HSE06 hybrid DFT predicts that the WTa5 (110) surface [P4/mmm] (thickness t = 9.2 Å) has a calculated band-gap energy of 0.00 eV.
SG4 predicts that CaLa2ZrO6 [P21/c] has an average electron effective mass of 1.93 m_0.
rev-vdW-DF2 predicts that BaTeSe [Imm2] has an electronic density of states near the Fermi level (within about 0.4 eV) of 0.171 states/eV per atom.
r2SCAN meta-GGA predicts that a neutral Ga vacancy (VGa) in GaZrSc2N [P4/mmm] (40-atom host supercell) has an electronic density of states near the Fermi level (within about 0.4 eV) of 0.550 states/eV per atom.